## K2NaTiOF5 in I4mm
HSE12s results
computed direct gap Eg,dir: 6.669 eV

## OsBiSe in P2_1/c, (010) facet, 6.4-Å-thick slab
PBEsol results
electron affinity χ: 4.43 eV

## U2SbN2 in P-3m1, (11-20) facet, 7.6-Å-thick slab
PBEsol results
surface energy per unit area: 1.39 J m-2

## ordered K0.8Na0.2At in R-3m, (11-20) facet, 7.5-Å-thick slab
HSE06 results
E_vac − E_VBM: 5.58 eV

## NbW3S4Te4 in Pm, Cl substituting for S (site 2 of 4), 1 in 8
r²SCAN+D3(BJ) results
density of states within about 0.4 eV of the Fermi energy: 0.298 states/eV per atom

## GaN, As_Ga center, sublattice concentration 1/18
PBEsol results
energy of substitution: 3.97 eV

## TiV3O6 in R3m
r2SCAN results
density of states within about 0.4 eV of the Fermi energy: 0.385 states/eV per atom

## MgAl2SnAs4 in I-42m
PBEsol results
B0: 61 GPa